r2SCAN gives Cu3 Ge4 La2 Mn1 (C222, orthorhombic) an a-axis lattice constant of 6.024 Å, a lattice parameter b of 6.039 Å and a c of 10.22 Å. r2SCAN gives Ga2 In1 P3 (C2, monoclinic) an a-axis lattice constant of 12.48 Å, a lattice parameter b of 5.601 Å and a c of 7.931 Å. r2SCAN+D3(BJ) predicts that an arsenic-for-tellurium substitution in Hf1 Se3 Ta1 Te1 (P3m1, trigonal) (1/4 substitution) has an a-axis lattice constant of 3.660 Å, a c of 12.68 Å, an average nearest-neighbor distance at the 3-coordinate dopant site of 2.572 Å and a change in cell volume per atom of -1.188 %. r2SCAN predicts that Y3Au2Ga (P4/mmm) has an a-axis lattice constant of 3.575 Å and a c of 10.79 Å.